First-principles data

Crystal & Space group & Method & Result \\
\hline
BaMg28CdZn2O32 & I4/mmm, no. 139 & r2SCANh & magnetic moment 0.00 μ_B/atom \\
Zn2TiO4(101) surface & Imma, no. 74 & r²SCAN & surface energy per unit area 1.10 J m-2 \\